| formula | symmetry | theory | lightness in the CIE L*a*b* color space | CIELAB red-green coordinate a* | b* (CIELAB color) | CIELAB chroma C* |
|---|---|---|---|---|---|---|
| AuNiV6 | Pm-3, #200 | r2SCAN | 85 | -2 | 6 | 7 |
| LaMg4Rh2 | P42/mnm, #136 | r2SCAN | 82 | 1 | 3 | 3 |
| CoNb4Ni | P4/mcc, #124 | r2SCAN | 82 | 2 | 2 | 3 |
| CaCuY2 | P4/mmm, #123 | r2SCAN | 82 | -4 | 13 | 13 |
| IrLa2Pd3Sn4 | P-4m2, #115 | r2SCAN | 76 | -3 | 15 | 15 |
| HfP5Y4 | I4/mmm, #139 | r2SCAN | 67 | -1 | 3 | 3 |
| Hf2Rh4Pd2B | I4/mmm | r2SCAN | 78 | 3 | -1 | 3 |
| Al11Sr3 | Immm, #71 | r2SCAN | 84 | 0.00 | -2 | 2 |
| MgS5Sc4 | I4/m, #87 | r2SCAN | 78 | -1 | 72 | 72 |
| O4RuTi | Cmmm, #65 | r2SCAN | 54 | 8 | -10 | 13 |
| Ag3Ba2BiSb4 | P-4m2, #115 | r2SCAN+rVV10 | 77 | -2 | 1 | 2 |
| Au8CaCu4 | I4/mmm, #139 | r2SCAN | 83 | 5 | 10 | 11 |
| Ge2Pt5Sr | Immm, #71 | r2SCAN | 79 | -1 | 0.00 | 1 |
| InNi3Sn5 | P6/mmm, #191 | r2SCAN | 86 | 0.00 | 8 | 8 |
| BaIn3Pt | I4mm, #107 | r2SCAN | 81 | 2 | 14 | 14 |
| S6SnTa3 | P63/mcm, #193 | r2SCAN | 65 | 3 | -1 | 4 |
| Zr3As2P | P-3m1 | r2SCAN | 70 | -1 | -3 | 4 |
| La2MgIr2 | Immm | r2SCAN | 73 | 3 | -2 | 3 |
| Co2InNb | Fm-3m, #225 | r2SCAN | 83 | 1 | 0.00 | 1 |
| Au2Sr3 | P4/mbm, #127 | r2SCAN | 84 | 1 | 9 | 9 |
| Ti3Co2Au | P4/mmm | r2SCAN | 73 | 4 | -6 | 7 |
| La2ScAl2 | P4/mbm | r2SCAN | 78 | -3 | 1 | 3 |
| Ca3In2Mg2 | Immm, #71 | r2SCAN | 86 | -2 | 14 | 14 |
| RhSnTm | P-62m, #189 | r2SCAN | 74 | -3 | -1 | 3 |